Simulation summary

DFT-PBEsol predicts that La2Co3Ni [R-3m] has a net moment of 0.25 μB/atom.
r2SCAN+rVV10 gives Cr4SeS7 [Cm] a hole mass (harmonic mean over directions) of 1.724 m_e, a shear modulus (Hill average) of 28.43 GPa, a Young's modulus (Hill average) of 72.04 GPa, a highest zone-centre vibration of the computed cell of 514.6 cm⁻¹, an energy of mixing from CrS2 and CrSe2 in the P63/mmc structure of 1.970 meV/atom and a Poisson's ratio (Hill average) of 0.267.
DFT-r2SCAN gives Al2As2BSb [Imm2, orthorhombic] a density of 4.354 g/cm³, a mean distance to the nearest neighbour of 2.256 Å, a lattice constant a of 3.899 Å, a lattice constant b of 11.70 Å, a lattice constant c of 5.625 Å and a mean distance from the Al site to its 4 nearest neighbours of 2.507 Å.
HISS predicts that Sn2Zn [C2/m, monoclinic] has a calculated band gap of 0.00 eV.